First-principles data

crystal & symmetry & case & functional & remark & result \\
\hline
Ce2ReOs3 & P63/mmc & - & DFT (r2SCAN) & - & bulk modulus 215 GPa \\
Mn$_{4}$Pd & I4/m & (001) face & DFT (r2SCAN) & - & surface energy 1.72 J/m2 \\
LaCo$_{2}$F$_{7}$ & P2$_{1}$ & - & r²SCAN+U & - & volume 12.8 Å³/atom \\
Ba2Nd2Cu2Ti2O11 & P4/mmm & - & DFT (r2SCAN) & 4f moments left out & largest atomic moment 0.51 μB; magnetisation 0.00 T; lead of parallel spins over the best other order -70 meV per magnetic atom \\
Mo$_{3}$S$_{7}$ & C2 & - & r²SCAN+rVV10 & - & calculated least direct gap 1.69 eV \\
Cs$_{2}$Ag$_{2}$SiF$_{12}$ & C2/m & - & DFT (r2SCAN) & - & formation energy -2.36 eV/atom \\
InGaS$_{3}$ & Pnnm & - & r²SCAN+rVV10 & - & net magnetic moment 0.00 μB/atom \\
CuHgPCl & C2/m & - & r²SCAN+rVV10 & - & formation energy -0.31 eV/atom \\